## cesium hexachlororhenate [Fm-3m]
r2SCAN+rVV10 and HSE06 results
highest polar longitudinal frequency: 322 cm-1

## Ga3Sr3Ge2SbO14 [P321], free holes
r2SCAN+SOC results
remark: The holes are so heavy that they may hop rather than move in bands, which the calculation assumes
highest power factor over relaxation time (300 K): 11 ×10¹⁰ W/(m K² s)
highest power factor over relaxation time (600 K): 12 ×10¹⁰ W/(m K² s)
highest power factor over relaxation time (900 K): 11 ×10¹⁰ W/(m K² s)

## Sn2Te5 [C2/m], free holes
r2SCAN+SOC results
remark: The undoped crystal's own electrons and holes change the coefficient by 10 μV/K or more up to 10¹⁸ per cm³ at 300 K, up to 10¹⁹ at 600 K and up to 10¹⁹ at 900 K, and the second set's often at heavier doping and lower temperature too. Those values hang on the gap, and on giving electrons and holes the same relaxation time. r2SCAN usually makes a gap too narrow. HSE06 gives these bands a gap of 0.32 eV
Seebeck coefficient at 900 K (doping 1e+18 per cm³): 65 μV/K
Seebeck coefficient at 900 K (doping 1e+19 per cm³): 133 μV/K
Seebeck coefficient at 900 K (doping 1e+20 per cm³): 134 μV/K
Seebeck coefficient at 900 K (doping 1e+21 per cm³): 94 μV/K

## FeSr2F7 [P21/c]
r2SCAN+U results
highest phonon frequency: 507 cm-1
highest longitudinal phonon frequency at gamma: 507 cm-1
mean phonon frequency: 252 cm-1
Debye temperature of the mean phonon frequency: 483 K
widest phonon gap: 0 cm-1
zero point energy: 46.8 meV/atom